Within r²SCAN+rVV10, the band of the rock of CH3 bonded to Si (mixed with the wag of SiH2 bonded to C and Si; Si-C stretch of CH3 bonded to Si; the lower in wavenumber of 2 such; one mode per cell) at the reacting site after the step SiH3CH3(g) → SiH2CH3* + H* (at two bonded surface atoms (bare Si and bare Si)) on otherwise hydrogen-terminated Si(110) surface (1.3 nm² per periodic cell) (remark: the product may have lower forms) is found to have a harmonic wavenumber of 675 cm^-1 and a harmonic vibrational frequency upon H-to-D isotopic substitution of 502 cm^-1.
The H–B complex (H_i–B_Si) in alpha-quartz SiO2 (space group P3221, No. 154) (charge 0, C1 symmetry, local vibrational mode: the 2nd highest of 7) was studied in RPBE at r²SCAN's lattice (remark: its lab check passed, but had no case like this), where its harmonic wavenumber equals 1312 cm^-1.